{"formula": "Bi1 O1 Sc2", "sg": "P4/nmm", "xc": "DFT (r2SCAN)", "lightness (L*)": 68, "CIE 1976 a* coordinate": -1, "yellowness (b*)": -3, "chroma (C*ab)": 3}
{"formula": "Ce1 Rb2 S6 Y2", "sg": "C2/m", "xc": "r2SCAN+rVV10 shifted to the HSE06 gap", "n∞": 2.15, "electronic dielectric constant": 4.63, "real refractive index (589 nm)": 2.30, "static electronic birefringence": 0.185, "Δn at 589 nm": 0.272, "photon energy at which the direct absorption coefficient reaches 1 μm⁻¹ [eV]": 2.75}
{"formula": "La2CoPdN", "sg": "P4/mmm", "xc": "DFT (r2SCAN)", "net spin moment [Bohr magnetons per atom]": 0.00}
{"formula": "ScV2O4", "sg": "I41/amd", "xc": "r2SCAN+U", "logarithmic volume derivative of the magnetic moment": 0.24, "bulk modulus under hydrostatic loading [GPa]": 185}
{"formula": "Cr1 Fe4 Li3 O8", "sg": "C2/m", "xc": "r2SCAN+U", "E_hull [meV/atom]": 27, "ρ [g/cm^3]": 4.70}
{"formula": "FeRh5Ga6", "sg": "Immm", "xc": "DFT (r2SCAN)", "bulk modulus B [GPa]": 194}
{"formula": "Bi3 La6 Se1 Te2", "sg": "C2/m", "xc": "r2SCAN+rVV10", "average Bader volume per La atom [Å3]": 24.9, "average Bader volume per Bi atom [Å3]": 45.7, "average Bader volume per Te atom [Å3]": 43.1, "average Bader volume per Se atom [Å3]": 36.4}
{"formula": "Cl2 Cs5 O4 Tc1", "sg": "Amm2", "xc": "r2SCAN+rVV10", "electron effective mass m* [m₀]": 3.30}
{"formula": "Pd3 Si1 Sr2", "sg": "R-3m", "xc": "DFT (r2SCAN)", "elastic modulus c11 [GPa]": 141, "elastic modulus c12 [GPa]": 53.5, "elastic modulus c13 [GPa]": 62.2, "elastic modulus c33 [GPa]": 152, "elastic modulus c44 [GPa]": 13.3, "elastic modulus c14 [GPa]": -2.9}
{"formula": "Nb12RuAl3", "sg": "Pmmm", "xc": "DFT (r2SCAN)", "ruthenium electric field gradient (Vzz) [×10²¹ V/m²]": 0.67, "EFG asymmetry (Ru)": 0.95, "magnitude of the Ru quadrupole coupling constant [MHz]": 7.49, "highest nuclear quadrupole resonance frequency of ruthenium [MHz]": 2.00}
{"formula": "Rh5 W1 Zr6", "sg": "Immm", "xc": "DFT (r2SCAN)", "reflectance at a wavelength of 450 nm [%]": 48, "reflectance at a wavelength of 550 nm [%]": 52, "reflectance at a wavelength of 633 nm [%]": 57, "reflectance at a wavelength of 650 nm [%]": 57}
{"formula": "Mn2Rh9Ir", "sg": "P4/mmm", "case": "193Ir Mössbauer spectrum", "xc": "DFT (r2SCAN)", "δ(Ir) relative to metallic Ir [mm/s]": 0.76}
{"formula": "La2 Na3 Pu1 Te6", "sg": "C2/m", "xc": "r2SCAN+rVV10", "V/N [Å³ per atom]": 33.6}
{"formula": "Ca5 Pd2 Sn1", "sg": "I4/mcm", "xc": "DFT (r2SCAN)", "calculated electronic band gap Eg with SOC included [eV]": 0.00}
{"formula": "Ag2 Pd2 Y3", "sg": "Cmmm", "xc": "DFT (r2SCAN)", "average Bader volume per Y atom [Å3]": 16.6, "average Bader volume per Pd atom [Å3]": 23.4, "average Bader volume per Ag atom [Å3]": 29.7}
{"formula": "Ag1 Ga2 Mg5", "sg": "Pbam", "xc": "DFT (r2SCAN)", "N(EF) [per eV per atom]": 0.34}